{"compound": "cubic Cu", "space_group": "Fm-3m", "system": "decohesion at a (100) layer of gallium atoms substituting for copper, Ga areal density 3.92 nm⁻², i.e. 1 per 4 in-plane primitive cells, uncharged cell, interlayer spacing 1.79 Å at the cut", "method": "r2SCAN", "decohesion stress at 0.25 Å opening without atomic relaxation [GPa]": 16.9, "decohesion stress at 0.45 Å opening without atomic relaxation [GPa]": 21.5, "decohesion stress at 0.55 Å opening without atomic relaxation [GPa]": 21.7, "decohesion stress at 0.65 Å opening without atomic relaxation [GPa]": 21.6, "decohesion stress at 0.9 Å opening without atomic relaxation [GPa]": 18.9, "decohesion stress at 1.4 Å opening without atomic relaxation [GPa]": 11.4}
{"compound": "cubic Rh", "space_group": "Fm-3m", "system": "decohesion at a (111) layer of tungsten atoms substituting for rhodium, W areal density 4.0 nm⁻², i.e. 1 per 4 in-plane primitive cells, uncharged cell, interlayer spacing 2.19 Å at the cut", "method": "r2SCAN", "remark": "r2SCAN probably overstates the clean faces' magnetism", "decohesion stress at 0.25 Å opening without atomic relaxation [GPa]": 31.6, "decohesion stress at 0.45 Å opening without atomic relaxation [GPa]": 37.5, "decohesion stress at 0.65 Å opening without atomic relaxation [GPa]": 35.8, "decohesion stress at 0.9 Å opening without atomic relaxation [GPa]": 29.9, "decohesion stress at 1.4 Å opening without atomic relaxation [GPa]": 16.9, "decohesion stress at 2.2 Å opening without atomic relaxation [GPa]": 5.48}
{"compound": "cubic TiN", "space_group": "Fm-3m", "system": "decohesion at a (100) layer of niobium atoms substituting for titanium, 2.79 Nb/nm² (1 per 4 in-plane primitive cells), charge-neutral cell, cleaved between planes 2.12 Å apart, Ti and N in the outermost layer of both faces", "method": "r2SCAN", "decohesion stress at 0.25 Å opening without atomic relaxation [GPa]": 30.0, "decohesion stress at 0.38 Å opening without atomic relaxation [GPa]": 32.5, "decohesion stress at 0.45 Å opening without atomic relaxation [GPa]": 32.1, "decohesion stress at 0.65 Å opening without atomic relaxation [GPa]": 27.4, "decohesion stress at 0.9 Å opening without atomic relaxation [GPa]": 19.2, "decohesion stress at 1.4 Å opening without atomic relaxation [GPa]": 7.61}
{"compound": "MoSi2", "space_group": "I4/mmm", "system": "cleavage through a sheet of Ir on Mo sites in the (001) plane, C11b structure, 2.44 Ir per nm² or 1 per 4 primitive cells of the plane, neutral cell, cut between atomic planes 1.33 Å apart, with Si outermost on both sides", "method": "r2SCAN", "decohesion stress at 0.25 Å opening without atomic relaxation [GPa]": 26.2, "decohesion stress at 0.45 Å opening without atomic relaxation [GPa]": 32.6, "decohesion stress at 0.56 Å opening without atomic relaxation [GPa]": 33.2, "decohesion stress at 0.65 Å opening without atomic relaxation [GPa]": 32.9, "decohesion stress at 0.9 Å opening without atomic relaxation [GPa]": 28.7, "decohesion stress at 1.4 Å opening without atomic relaxation [GPa]": 15.0}
{"compound": "cubic CuZn", "space_group": "Pm-3m", "system": "(100) cleavage, cleavage between adjacent Zn and Cu planes spaced 1.46 Å apart", "method": "r2SCAN", "decohesion stress at 1.05 Å opening without atomic relaxation [GPa]": 16.9, "decohesion stress at 1.4 Å opening without atomic relaxation [GPa]": 12.9, "decohesion stress at 1.9 Å opening without atomic relaxation [GPa]": 7.98, "decohesion stress at 2.6 Å opening without atomic relaxation [GPa]": 3.56, "decohesion stress at 3.6 Å opening without atomic relaxation [GPa]": 1.08}
{"compound": "hexagonal GaN", "space_group": "P6_3mc", "system": "(10-10) cleavage through a layer of interstitial H, hexagonal wurtzite, hydrogen sheet concentration 12.09 atoms per nm² or 2 for every primitive 2D cell, uncharged cell, split between atomic planes spaced 1.84 Å, each surface exposing both Ga and N", "method": "r2SCAN", "remark": "the guests' form in the crystal is probably only metastable", "decohesion stress at 2.2 Å opening without atomic relaxation [GPa]": 2.34}
{"compound": "hexagonal Ti2AlN", "space_group": "P6_3/mmc", "system": "(10-10) cleavage, MAX-phase structure, a corrugated cut whose sides interlock by 0.86 Å, with Al outermost on both sides", "method": "r2SCAN", "remark": "this cut was chosen for its relaxed work, and a flat one may break fewer bonds", "decohesion stress at 0.15 Å opening without atomic relaxation [GPa]": 17.7, "decohesion stress at 0.3 Å opening without atomic relaxation [GPa]": 26.8, "decohesion stress at 0.45 Å opening without atomic relaxation [GPa]": 30.1, "decohesion stress at 0.5 Å opening without atomic relaxation [GPa]": 30.3, "decohesion stress at 0.6 Å opening without atomic relaxation [GPa]": 29.6, "decohesion stress at 0.8 Å opening without atomic relaxation [GPa]": 25.8}
{"compound": "tetragonal ZrO2", "space_group": "P4_2/nmc", "system": "(101) cleavage, tetragonal structure, interlayer spacing at the cut 1.17 Å, outermost layer O on both surfaces", "method": "r2SCAN", "decohesion stress at 0.15 Å opening without atomic relaxation [GPa]": 17.9, "decohesion stress at 0.3 Å opening without atomic relaxation [GPa]": 24.0, "decohesion stress at 0.39 Å opening without atomic relaxation [GPa]": 24.7, "decohesion stress at 0.45 Å opening without atomic relaxation [GPa]": 24.4, "decohesion stress at 0.6 Å opening without atomic relaxation [GPa]": 22.0, "decohesion stress at 0.8 Å opening without atomic relaxation [GPa]": 17.7}
{"compound": "hexagonal Ru", "space_group": "P6_3/mmc", "system": "decohesion at a (0001) layer of copper atoms substituting for ruthenium, Cu areal density 5.26 nm⁻², i.e. 1 per 3 in-plane primitive cells, uncharged cell, interlayer spacing 2.13 Å at the cut", "method": "r2SCAN", "decohesion stress at 0.25 Å opening without atomic relaxation [GPa]": 28.8, "decohesion stress at 0.45 Å opening without atomic relaxation [GPa]": 35.3, "decohesion stress at 0.52 Å opening without atomic relaxation [GPa]": 35.7, "decohesion stress at 0.65 Å opening without atomic relaxation [GPa]": 34.8, "decohesion stress at 0.9 Å opening without atomic relaxation [GPa]": 30.1, "decohesion stress at 1.4 Å opening without atomic relaxation [GPa]": 18.2}
{"compound": "hexagonal Ti2AlC", "space_group": "P6_3/mmc", "system": "(11-20) cleavage, MAX-phase structure, cut between atomic planes 1.53 Å apart, with Ti, Al and C outermost on both sides", "method": "r2SCAN", "remark": "r2SCAN probably overstates the clean faces' magnetism", "decohesion stress at 1.4 Å opening without atomic relaxation [GPa]": 20.0, "decohesion stress at 1.9 Å opening without atomic relaxation [GPa]": 10.8, "decohesion stress at 2.6 Å opening without atomic relaxation [GPa]": 4.25, "decohesion stress at 3.6 Å opening without atomic relaxation [GPa]": 1.23}
{"compound": "monoclinic Ga2O3", "space_group": "C2/m", "system": "(-201) cleavage, isostructural with β-Ga2O3, a > c > b, 104° between a and c, split at a 1.07 Å gap between atomic planes, exposing gallium on each side", "method": "r2SCAN", "decohesion stress at 0.15 Å opening without atomic relaxation [GPa]": 24.2, "decohesion stress at 0.3 Å opening without atomic relaxation [GPa]": 33.6, "decohesion stress at 0.45 Å opening without atomic relaxation [GPa]": 35.7, "decohesion stress at 0.6 Å opening without atomic relaxation [GPa]": 33.9, "decohesion stress at 0.8 Å opening without atomic relaxation [GPa]": 29.9, "decohesion stress at 1.05 Å opening without atomic relaxation [GPa]": 24.1}